DFT results

Q: What does PBEsol give for the band of the antisymmetric Si-O stretch of O bonded to two Si (one mode per cell) at the reacting site after the step O-SiH2I* + H2O → O-SiH2(OH)* + HI (earlier: SiH2I2 binds at O-H and loses I as HI) on (101)-oriented alpha-cristobalite SiO2 with 4.9 Q3 Si-OH surface sites per nm² (A_cell = 1.6 nm²) (remark: such values missed their lab check in r2SCAN+rVV10; the product may have lower forms)?
A: The wave number (harmonic) is 1152 1/cm.